- 3C-SiC (F-43m), carbon-site calcium, defect charge +3, spin moment 1 μB, off-site Ca configuration, n_def = 1×10²⁰ cm⁻³, scattering by free carriers excluded: PBEsol (partly with r2SCAN force constants) + T-matrix and Boltzmann transport (remark: the same calculation in r2SCAN missed its lab check on dopants that give free carriers; the defect's scattering is probably a little low; leaves out scattering by the defect's spin or reorientation; may not be converged in the phonon mesh; from a small supercell, whose images affect the defect strongly) lattice thermal conductivity at 200 K 219 W/(m K), lattice thermal conductivity at 400 K 128 W/(m K), lattice thermal conductivity at 600 K 94.4 W/(m K)